DFT results

We ran r2SCAN on an O atom (bonded to 3 In; 2.68 Å from the defect) at interstitial H (charge -1; as H on metal; nearest metals Ga at 1.7 Å, In at 2.0 Å, In at 2.4 Å, In at 3.2 Å and Ga at 3.4 Å) in amorphous InGaZnO4 of low density (4.75 g/cm³) (remark: not checked against measurements; a learned potential made the glass; usually not the lowest form at this charge; without the cell's charged background, about 0.2 eV higher per unit of positive charge; with the core hole its sign may differ) and found that its O 1s BE shift (initial state only) vs. mean O BE of the defect-free film is -0.70 eV and its initial-state O 1s core-level binding energy shift relative to the same atom in the defect-free structure is -0.39 eV.